{"formula": "InGaZnO4 (amorphous, quench rate = 270 K/ps)", "case": "Zn atom (bonded to 4 O; 3.85 Å from the defect) at interstitial H (charge -1; as H on metal; nearest metals Ga at 1.6 Å, Ga at 2.0 Å, In at 2.6 Å, Zn at 3.5 Å and Zn at 3.5 Å)", "xc": "r²SCAN", "remark": "not checked against measurements; a learned potential made the glass; usually not the lowest form at this charge; without the cell's charged background, about 0.2 eV higher per unit of positive charge; with the core hole its sign may differ", "Zn 1s binding energy shift without final-state effects, relative to the Zn average in the defect-free film [eV]": -0.34, "initial-state ΔBE(Zn 1s) vs. the same atom without the defect [eV]": -0.08}